First-principles data

When Au4Ca5Pt (P4/mmm, No. 123) is calculated with DFT (r2SCAN), the resistivity–mean free path product along the worst axis is 11.9 ×10⁻¹⁶ Ω m².
We ran r²SCAN+rVV10 on La2SSb (R-3m, No. 166) and found that its resistivity–mean free path product along the worst axis is 24.8 ×10⁻¹⁶ Ω m².
When Cu8Ge2Zn (Immm, No. 71) is calculated with DFT (r2SCAN), the resistivity–mean free path product along the worst axis is 11.9 ×10⁻¹⁶ Ω m².
We ran DFT (r2SCAN) on AlLaZn3 (Cmme, No. 67) and found that its resistivity–mean free path product along the worst axis is 16.0 ×10⁻¹⁶ Ω m².